{"formula": "adsorbate-free W (110) facet", "case": "surface W atom (bonded to 2 H and 10 W, and to 2 C of the adsorbate; 0.2 Å above the adsorbate-free surface's top heavy atom) beside intact adsorbed (2,4-dimethylpentadienyl)(ethylcyclopentadienyl)ruthenium, adsorbed at an areal density of 0.88/nm²", "xc": "r²SCAN+rVV10", "remark": "partly dissociated, with a bond stretched by over 18%", "d_min(W–H) [Å]": 2.02, "length of the longest tungsten–hydrogen bond [Å]": 2.11, "shortest W–W bond length [Å]": 2.74, "maximum bond distance r_max(W–W) [Å]": 3.23, "shortest W–C_ads bond distance [Å]": 2.43, "d_max(W–C_ads) [Å]": 2.51}